First-principles data

[r²SCAN+rVV10] Ir₂P (110) [Fm3̄m] on BN (110) [F4̄3m]: shortest nearest-neighbor distance across the interface = 1.89 Å, interfacial dipole = -0.26 eV
[r²SCAN+rVV10] AlN (112̄0) [P6₃mc] on KHoS₂ (101̄4) [R3̄m]: interfacial work of separation = 0.88 J/m², shortest nearest-neighbor distance across the interface = 2.32 Å, interfacial dipole = 0.84 eV
[a dielectric-dependent hybrid + spin-orbit coupling] BiLuO3/SrSnO3 on SrSnO3(001) (remark: this method failed a lab check: barrier for electrons): barrier height for electrons going from BiLuO₃ to SrSnO₃ = -0.885 eV
[r²SCAN+rVV10] AgSbF₆ (110) [Ia3̄] on Ba₃V₂O₈ (011̄2) [R3̄m]: interfacial work of separation = 0.64 J/m², shortest nearest-neighbor distance across the interface = 2.12 Å, interfacial dipole = 1.57 eV
[r²SCAN+rVV10 with HSE06 band edges] Bi₄Ge₃O₁₂ (100) [I4̄3d]/SrO₂ (001) [I4/mmm] heterointerface: barrier height for holes going from Bi₄Ge₃O₁₂ to SrO₂ = -1.31 eV
[r²SCAN+rVV10 with HSE06 band edges] monolayer α-In2Se3 (octahedral In down) on Ni(100) (remark: the sheet didn't stay whole; this method failed a lab check: a barrier's change between two contacts, against spectra): electron injection barrier = 0.034 eV, hole injection barrier = 1.504 eV
[r²SCAN with HSE06 band edges] crystalline TaN on amorphous HfO2 with 2 O/nm² between them (remark: a learned potential made the glass; doubtful): hole injection barrier = 2.936 eV
[r²SCAN+rVV10] P-3m1 MgCl2(0001) on F-43m GaAs(110): interfacial work of separation = 0.15 J/m², shortest nearest-neighbor distance across the interface = 3.49 Å, interfacial dipole = -0.05 eV
[r²SCAN+rVV10 with HSE06 band edges] I-42d CuAlTe2(110) on F-43m InP(110) (remark: this method missed its lab check): barrier height for electrons going from InP to CuAlTe₂ = 1.14 eV
[HSE06] the interface of TiC(111) on 4H-SiC(0001) (remark: the cell has a built-in field; an idealized interface; the same calculation in r2SCAN failed its lab check on Si and Ge): electron injection barrier at the contact = 1.27 eV, ΦBp = 1.87 eV
[r²SCAN+rVV10] SrCu₂O₂ (101) [I4₁/amd] on CuBSe₂ (101) [I4̄2d]: interfacial work of separation = 1.47 J/m², shortest nearest-neighbor distance across the interface = 1.32 Å, interfacial dipole = -1.87 eV
[r²SCAN+rVV10] BaB₂Se₆ (001) [Cmce] on KErS₂ (101̄4) [R3̄m]: interfacial work of separation = 0.31 J/m², shortest nearest-neighbor distance across the interface = 3.09 Å, interfacial dipole = 0.39 eV
[r²SCAN] chlorine at an interfacial interstitial position in the MoSi₂(001)/Si(110) contact, 1.59×10¹⁴ per cm² (remark: another sort of site lies lower; the contact is strongly strained; a lone dopant may differ; an idealized interface; this method failed its lab check): segregation energy relative to bulk silicon = -2.12 eV, bulk-to-interface segregation energy ΔE_seg (MoSi₂ bulk reference) = -6.79 eV, partitioning energy (bulk MoSi₂ minus bulk Si) = 4.68 eV
[r²SCAN with HSE06 band edges] Nb₄N₅ on top of ZnO (0001) (remark: this method failed its lab check): electron injection barrier = -0.12 eV, hole injection barrier = 2.62 eV
[r²SCAN+rVV10 with dielectric-dependent hybrid r²SCAN band edges] AlInAs₂ (100) [P4̄m2] [zincblende (110)]/GaSb (110) [F4̄3m] heterointerface (remark: not checked against measurements): barrier height for holes going from AlInAs₂ to GaSb = -0.98 eV, barrier height for electrons going from GaSb to AlInAs₂ = 0.04 eV
[r²SCAN+rVV10] CuPd (110)/Pb-terminated PbTiO₃ (100) stack: equilibrium interfacial distance d0 = 2.32 Å
[r²SCAN+rVV10 with HSE06 band edges] Ge₂Sb₂Te₅ (0001) [P3̄m1]/SrN₂O₆ (111) [Pa3̄] heterointerface: barrier height for holes going from Ge₂Sb₂Te₅ to SrN₂O₆ = 4.97 eV, barrier height for electrons going from SrN₂O₆ to Ge₂Sb₂Te₅ = -0.48 eV
[r²SCAN+rVV10] I-42d AgAlS2(101) on I-42d AgGaS2(101): interfacial work of separation = 1.34 J/m², distance between the closest film and substrate atoms = 2.25 Å, interfacial dipole = 0.46 eV
[a dielectric-dependent hybrid + spin-orbit coupling] PbSn₀.₅Zr₀.₅O₃/Ca₀.₅Pb₀.₅Zr₀.₅Hf₀.₅O₃ heterostructure, pseudomorphic on Ba₀.₅Ca₀.₅Zr₀.₇₅Ti₀.₂₅O₃(001) (remark: this method failed a lab check: barrier for electrons): barrier height for electrons going from PbSn0.5Zr0.5O3 to Ca0.5Pb0.5Zr0.5Hf0.5O3 = 1.735 eV
[r²SCAN+rVV10] Nb (110)/YF₃ (001) stack (remark: this method failed a lab check: a work of adhesion's change between two substrates): interfacial work of separation = 1.05 J/m², work of adhesion (limited to the metal's work of cohesion) = 1.05 J/m², equilibrium contact angle = 125 deg
[r²SCAN] Se in place of Si at the interface of TiSi(010) on Si(110), 1.59×10¹⁴ per cm² (remark: an idealized interface; this method failed its lab check): electron barrier change due to interface doping, ΦBn(doped) − ΦBn(clean) = -0.08 eV
[r²SCAN+rVV10] AlGaN₂ (100) [Pmc2₁] [wurtzite (11-20)] on AlGaAs₂ (112) [P4̄m2] [zincblende (110)]: interfacial work of separation = 1.26 J/m², shortest nearest-neighbor distance across the interface = 1.90 Å, interfacial dipole = -0.13 eV
[HSE06 + spin-orbit coupling] InP/In₀.₈₇₅Ga₀.₁₂₅P₀.₇₅Sb₀.₂₅ heterostructure, pseudomorphic on InAs(001): barrier height for holes going from InP to In₀.₈₇₅Ga₀.₁₂₅P₀.₇₅Sb₀.₂₅ = -0.342 eV, calculated band gap Eg of InP = 1.008 eV
[r²SCAN] Ag on top of CdSe (0001̄): interfacial energy = 0.55 J/m²